Calculations on As1 Cu2 La1 N1 in Cmcm, orthorhombic with r2SCAN yield an intraband plasma frequency of 3.49 eV, a v$_{F}$,rms of 4.84 ×10⁵ m/s, a ρ·λ of 20.9 ×10⁻¹⁶ Ω m², a smallest principal plasma frequency of 3.11 eV, a largest principal value of ω$_{p}$ of 4.07 eV and a product of bulk resistivity and mean free path (ρ$_{0λ}$) along the optimal axis of 15.1 ×10⁻¹⁶ Ω m².

With r2SCAN, we obtain for Co1 Fe5 Rh2 in I4/mmm, tetragonal an intraband plasma frequency of 4.43 eV, a v$_{F}$,rms of 6.76 ×10⁵ m/s, a ρ·λ of 19.7 ×10⁻¹⁶ Ω m², a smallest principal plasma frequency of 4.37 eV, a largest principal value of ω$_{p}$ of 4.55 eV and a product of bulk resistivity and mean free path (ρ$_{0λ}$) along the optimal axis of 18.3 ×10⁻¹⁶ Ω m².

Calculations on Ga1 Ru2 Y2 in Immm, orthorhombic with r2SCAN yield an intraband plasma frequency of 3.75 eV, a v$_{F}$,rms of 3.88 ×10⁵ m/s, a ρ·λ of 15.2 ×10⁻¹⁶ Ω m², a smallest principal plasma frequency of 2.86 eV, a largest principal value of ω$_{p}$ of 4.32 eV and a product of bulk resistivity and mean free path (ρ$_{0λ}$) along the optimal axis of 13.1 ×10⁻¹⁶ Ω m².

Calculations on Mg2 Zn3 Zr1 in P4/mmm, tetragonal with r2SCAN yield an intraband plasma frequency of 4.56 eV, a v$_{F}$,rms of 6.20 ×10⁵ m/s, a ρ·λ of 15.9 ×10⁻¹⁶ Ω m², a smallest principal plasma frequency of 3.46 eV, a largest principal value of ω$_{p}$ of 5.02 eV and a product of bulk resistivity and mean free path (ρ$_{0λ}$) along the optimal axis of 13.4 ×10⁻¹⁶ Ω m².

Calculations on La3 Ni4 Si2 in C2/m, monoclinic with r2SCAN yield an intraband plasma frequency of 2.69 eV, a v$_{F}$,rms of 2.59 ×10⁵ m/s, a ρ·λ of 19.6 ×10⁻¹⁶ Ω m², a smallest principal plasma frequency of 1.81 eV, a largest principal value of ω$_{p}$ of 3.10 eV and a product of bulk resistivity and mean free path (ρ$_{0λ}$) along the optimal axis of 15.0 ×10⁻¹⁶ Ω m².

With r2SCAN, we obtain for Y4Ni3Pt in Pm an intraband plasma frequency of 3.47 eV, a v$_{F}$,rms of 3.63 ×10⁵ m/s, a ρ·λ of 16.0 ×10⁻¹⁶ Ω m², a smallest principal plasma frequency of 2.63 eV, a largest principal value of ω$_{p}$ of 3.95 eV and a product of bulk resistivity and mean free path (ρ$_{0λ}$) along the optimal axis of 12.8 ×10⁻¹⁶ Ω m².

Calculations on Ga4 Rh2 Ru1 in I4/mmm, tetragonal with r2SCAN yield an intraband plasma frequency of 4.31 eV, a v$_{F}$,rms of 4.34 ×10⁵ m/s, a ρ·λ of 14.7 ×10⁻¹⁶ Ω m², a smallest principal plasma frequency of 3.92 eV, a largest principal value of ω$_{p}$ of 4.98 eV and a product of bulk resistivity and mean free path (ρ$_{0λ}$) along the optimal axis of 10.8 ×10⁻¹⁶ Ω m².

Calculations on Co1 Ni5 in Cmmm, orthorhombic with r2SCAN yield an intraband plasma frequency of 6.63 eV, a v$_{F}$,rms of 4.38 ×10⁵ m/s, a ρ·λ of 6.83 ×10⁻¹⁶ Ω m², a smallest principal plasma frequency of 6.52 eV, a largest principal value of ω$_{p}$ of 6.75 eV and a product of bulk resistivity and mean free path (ρ$_{0λ}$) along the optimal axis of 6.00 ×10⁻¹⁶ Ω m².

Calculations on La4SnBi2Te in I-4m2 with r2SCAN+rVV10 yield an intraband plasma frequency of 1.45 eV, a v$_{F}$,rms of 4.33 ×10⁵ m/s, a ρ·λ of 106 ×10⁻¹⁶ Ω m², a smallest principal plasma frequency of 1.45 eV, a largest principal value of ω$_{p}$ of 1.46 eV and a product of bulk resistivity and mean free path (ρ$_{0λ}$) along the optimal axis of 102 ×10⁻¹⁶ Ω m².

Calculations on N1 Zr3 in Cmme, orthorhombic with r2SCAN yield an intraband plasma frequency of 2.33 eV, a v$_{F}$,rms of 2.63 ×10⁵ m/s, a ρ·λ of 26.2 ×10⁻¹⁶ Ω m², a smallest principal plasma frequency of 2.16 eV, a largest principal value of ω$_{p}$ of 2.60 eV and a product of bulk resistivity and mean free path (ρ$_{0λ}$) along the optimal axis of 21.8 ×10⁻¹⁶ Ω m².

With r2SCAN, we obtain for Dy1 Ge2 Rh1 in Immm, orthorhombic an intraband plasma frequency of 3.25 eV, a v$_{F}$,rms of 5.58 ×10⁵ m/s, a ρ·λ of 26.9 ×10⁻¹⁶ Ω m², a smallest principal plasma frequency of 1.91 eV, a largest principal value of ω$_{p}$ of 4.84 eV and a product of bulk resistivity and mean free path (ρ$_{0λ}$) along the optimal axis of 12.6 ×10⁻¹⁶ Ω m².

With r2SCAN, we obtain for BaPt2Ge in Pmmn an intraband plasma frequency of 3.83 eV, a v$_{F}$,rms of 6.24 ×10⁵ m/s, a ρ·λ of 22.6 ×10⁻¹⁶ Ω m², a smallest principal plasma frequency of 1.46 eV, a largest principal value of ω$_{p}$ of 4.80 eV and a product of bulk resistivity and mean free path (ρ$_{0λ}$) along the optimal axis of 15.0 ×10⁻¹⁶ Ω m².